Simulation summary

CH2CNC adsorbed on Ru(0001) precovered with 9.8 O per nm², 1.02 nm² cell; optB88-vdW//rev-vdW-DF2 (remark: the same calculation in rev-vdW-DF2 missed its lab check on clean surfaces); formation energy relative to CH₄(g), NH₃(g) and H₂(g): 5.34 eV; change in adsorption energy relative to the clean surface (positive = weaker binding): 1.51 eV
SiH3 adsorbed on Mo(110) precovered with 10.7 Si per nm², 1.12 nm² cell; optB88-vdW//rev-vdW-DF2 (remark: the same calculation in rev-vdW-DF2 missed its lab check on clean surfaces); ΔEf [SiH₄(g)/H₂(g) reference]: -0.77 eV; change in adsorption energy relative to the clean surface (positive = weaker binding): 1.18 eV
H_i near the SiO₂/4H-SiC interface on the polar c-plane faces, 2.0 Å into the amorphous SiO2 from interface 2, the C face, (000-1), of 4H-SiC against SiO2, bonded to 1 O at charge +1, bonded to 1 C at charge -1, Fermi level at the VBM of 4H-SiC, against H2 molecules; HSE (remark: one site in one model; not checked against measurements); formation energy, charge state +1: -0.82 eV
SiHI on δ-Ni₂Si(100), Ni-terminated, in the b < a < c axis setting; optB88-vdW//rev-vdW-DF2 (remark: the same calculation in rev-vdW-DF2 missed its lab check); formation energy relative to SiH₄(g), HI(g) and H₂(g): -2.35 eV
atomic O adsorbed on Rh(111); optB88-vdW//rev-vdW-DF2 (remark: the same calculation in rev-vdW-DF2 missed its lab check); ΔEf [H₂O(g)/H₂(g) reference]: 0.16 eV
CN adsorbed on Hf/N-terminated HfN(100); optB88-vdW//rev-vdW-DF2 (remark: the same calculation in rev-vdW-DF2 missed its lab check; the program warned about an electronic state); formation energy relative to CH₄(g), NH₃(g) and H₂(g): 1.12 eV
MoO adsorbed on Mo/Si-terminated tetragonal MoSi2(110); rev-vdW-DF2 (remark: this method missed its lab check); formation energy relative to Mo(s), H₂O(g) and H₂(g): 0.70 eV
substitutional N on the O site in amorphous In-Ga-O (In:Ga = 3:1), O site originally coordinated by Ga (1.95 Å) and three In (2.14, 2.26, 2.45 Å), EF at the CBM, referenced to ½N₂ and ½O₂; HISS (remark: a learned potential made the glass; not checked against measurements, and a related check on crystals missed; a single hole may be bound too weakly; one site in one model); formation energy of the defect in the 0 charge state: 5.13 eV
CH adsorbate on the aluminum-terminated (001) face of θ-CuAl₂; RPBE//rev-vdW-DF2 (remark: the same calculation in rev-vdW-DF2 missed its lab check); ΔEf [CH₄(g)/H₂(g) reference]: 0.98 eV
SiH2 adsorbed on W(110); optB88-vdW//rev-vdW-DF2 (remark: the same calculation in rev-vdW-DF2 missed its lab check); ΔEf [SiH₄(g)/H₂(g) reference]: -1.79 eV
O₂ interstitial in amorphous In₂O₃, at a site beside a void where it rests at charge 0 as a triplet O2 molecule, with O bonded to In at 2.62 Å, In at 2.64 Å, and O bonded to no metal, Fermi level at the conduction band minimum, against O2 gas; r²SCAN (remark: a learned potential made the glass; not checked against measurements, and a related check on crystals missed; without dispersion; one site in one model); formation energy of the defect in the 0 charge state: 0.91 eV; formation energy of the defect in the -1 charge state: 0.63 eV; formation energy of the defect in the -2 charge state: 0.45 eV
TiBr₂ adsorbed on the Si-terminated TiSi(210) surface (b < c < a); rev-vdW-DF2 (remark: this method missed its lab check); formation energy relative to Ti(s), HBr(g) and H₂(g): -4.09 eV
substitutional N on the O site in amorphous In-Zn-O (In:Zn = 2:1), for EF at the conduction band minimum and ½N₂ and ½O₂ reservoirs, at the oxygen site formerly bound to zinc at 2.07 and 2.10 Å and indium at 2.17 and 2.32 Å; HISS (remark: a learned potential made the glass; not checked against measurements, and a related check on crystals missed; a single hole may be bound too weakly; one site in one model); formation energy of the defect in the 0 charge state: 4.87 eV
SiIN(CH3)2 adsorbed on Si-terminated tetragonal WSi2(112); RPBE//rev-vdW-DF2 (remark: the same calculation in rev-vdW-DF2 missed its lab check; some starts fell apart, so it may be short-lived); E_f vs. CH₄(g), NH₃(g), SiH₄(g), HI(g) and H₂(g): 1.11 eV
CH₂N adsorbed on an aluminum-terminated γ-TiAl(110) slab; optB88-vdW//rev-vdW-DF2 (remark: the same calculation in rev-vdW-DF2 missed its lab check); formation energy relative to CH₄(g), NH₃(g) and H₂(g): 0.18 eV
substitutional Cl on the O site in amorphous In-Ga-O (In:Ga = 1:1), O site originally coordinated by Ga (2.02 Å) and three In (2.09, 2.17, 2.33 Å), EF at the CBM, referenced to ½Cl₂ and ½O₂; HSE06 (relaxed in HSE06) (remark: a learned potential made the glass; not checked against measurements; one site in one model; the ion has left its site, so it's more like an interstitial near a neutral vacancy); formation energy of the defect in the -1 charge state: 2.69 eV